{"formula": "CH3O on Mo(110) with 6.2 preadsorbed O atoms per nm²", "case": "1.12 nm² cell", "xc": "optB88-vdW//rev-vdW-DF2", "remark": "the same calculation in rev-vdW-DF2 missed its lab check on clean surfaces", "formation energy w.r.t. CH4(g) + H2O(g) + H2(g) [eV]": -0.55, "coverage-induced change in adsorption energy from the clean surface (positive if weaker) [eV]": 0.09}
{"formula": "reaction SiH3Cl* → SiH3* + Cl* on Si-terminated NbSi2(10-12) precovered with 3.9 N(CH3)2 per nm²", "case": "1.53 nm² cell", "xc": "rev-vdW-DF2", "remark": "this method missed its lab check on clean surfaces' barriers; an adsorbed state may be short-lived; the layer rearranges into a higher form than its reference, and a lower one may exist; only an estimate, as no saddle converged", "transition-state energy relative to the adsorbed reactant [eV]": 0.21}
{"formula": "a-In–Ga–Zn–O with cation ratio In:Ga:Zn = 5:1:6", "case": "In atom (with a share of the trapped electrons; neighbours O at 2.07, 2.16, 2.24 and 2.38 Å; nearest metal In at 2.90 Å; 3.94 Å from the defect) at interstitial H (charge -1; as a hydroxyl; nearest metals Zn at 2.3 Å, Zn at 2.4 Å, Zn at 2.5 Å, In at 2.9 Å and Zn at 2.9 Å)", "xc": "DFT-r2SCAN", "remark": "such values missed their lab check, which had only other elements; a learned potential made the glass; it may ionize in a larger cell; metals trap two of the electrons, and in HSE06 such forms are almost never as stable as charge +1; includes a lasting rearrangement of the glass", "C_Q (e²qQ/h) of ¹¹⁵In [MHz]": -308, "EFG tensor asymmetry": 0.33}
{"formula": "substitutionally Pb-doped Σ5 (310)[001] symmetric tilt GB in fcc Cu", "case": "one Pb atom per 0.20 nm² of boundary, pulled along its normal at 0 K with the lateral lattice held, 40-site bicrystal 3.6 Å across at its narrowest with boundaries 12 Å apart, strain counted from the clean bicrystal's length, tension positive", "xc": "DFT-r2SCAN", "remark": "not fully relaxed", "normal stress σ at a strain of 24% [GPa]": 7.3}
{"formula": "one Re atom on free-standing monolayer 1H-MoTe2 with one Te vacancy in the upper face", "case": "where it lands from below", "xc": "r2SCAN+rVV10", "remark": "this method missed its lab check", "height relative to the layer mid-plane (negative below) [Å]": -3.44}
{"formula": "Al3Os2", "sg": "I4/mmm", "case": "suspended (101)-oriented film, 0.67 nm in thickness,, 11 atomic layers, both faces Al-terminated and cut 0.59 Å above the next Al layer, 300 K, current along [1-1-1]", "xc": "PBEsol + non-self-consistent spin-orbit coupling on rescaled r2SCAN geometries", "remark": "not checked against measurements", "ballistic-limit G/W [G₀/nm]": 3.24, "area-normalized ballistic conductance [×10¹⁵ S/m²]": 0.376, "Sharvin conductance per unit area relative to the bulk value": 1.30, "bulk-normalized conductivity (CRTA, same τ as bulk)": 1.10}
{"formula": "α-cristobalite SiO2(101) with 4.9 single silanols per nm²", "case": "band of the C-C stretch of CH2 bonded to two C (mixed with the bend of CH bonded to two C and Ir; 2 modes per cell) at the reacting site after the step O-H* + Ir(MeCp)(chd) → O-Ir(chd)* + MeCpH (chd = 1,3-cyclohexadiene), 1.6 nm² cell", "xc": "rev-vdW-DF2", "remark": "the product may have lower forms", "mean length of the bonds involved in the stretch [Å]": 1.522}
{"formula": "reaction Rh(CH2CHCHCH2)(Cp)* → Rh(cyclo[CCHCHCHCH])(CH2CHCHCH2)* + H* on Rh(111) precovered with 7.6 CO per nm²", "case": "1.57 nm² cell", "xc": "harmonic transition-state theory on RPBE//rev-vdW-DF2", "remark": "the barrier may be too low, as DFT didn't follow the whole path; may be too fast, as any rise to the separated fragments isn't counted", "log10 of the probability of reaction per impinging gas molecule at 300 °C, provided the layer does not block it": -22.8}